Crystal	Case	Method	Ta-H distance (bond that the reaction breaks) [Å]	Ta-H Mayer bond order (bond that the reaction breaks)	Al-Cl distance (bond that the reaction breaks) [Å]	Al-Cl Mayer bond order (bond that the reaction breaks)	Ta-Cl distance (bond that the reaction forms) [Å]	Ta-Cl Mayer bond order (bond that the reaction forms)
reactant complex of the gas-phase ligand exchange TaH3Cp2 + AlCl3 → TaH2Cp2Cl + AlHCl2	multiplicity = 1	ωB97X-D3(BJ)	1.81	0.57	2.13	1.05	3.90	0.05